Computed values

r2SCAN run on a Si vacancy near the interface of Al2O3 on Si(001), 0.2 Å into the Si from interface 1, the upper (001) face of Si against Al2O3, at a site bonded to 2 O + 2 Si (remark: one site in one model; one charge is only metastable; includes a wider rearrangement of the stack; the carrier is trapped on other atoms nearby; its rebonding leaves an atom further out short of a bond; the same calculation in HSE06 missed its lab check) finished: Fermi energy relative to the Si VBM at which charge states 0 and -2 are equally stable = 1.28 eV
r2SCAN run on vacancy on an O site with Cl incorporated, near the interface of SiO2 on Si(001) (structure model 2), distance from interface 1 into the Si: 0.8 Å (remark: one site in one model; the passivant doesn't stay bonded at the defect; the same calculation in HSE06 missed its lab check) finished: Fermi energy relative to the Si VBM at which charge states +1 and -1 are equally stable = 0.42 eV
r2SCAN run on P on Si's site with added H near the interface of HfO2/SiO2 on Si(001), 7.2 Å into the Si from interface 1, the upper (001) face of Si against SiO2 (remark: one site in one model; the passivant doesn't stay bonded at the defect; the same calculation in HSE06 missed its lab check) finished: Fermi energy relative to the Si VBM at which charge states +2 and 0 are equally stable = 0.11 eV
r2SCAN run on La on Si's site near the interface of Si4O5N2 on Si(001), 1.5 Å into the amorphous Si4O5N2 from interface 2, at a site bonded to 1 N + 3 O (remark: one site in one model; one charge is only metastable; the same calculation in HSE06 missed its lab check) finished: Fermi energy relative to the Si VBM at which charge states +1 and 0 are equally stable = -0.42 eV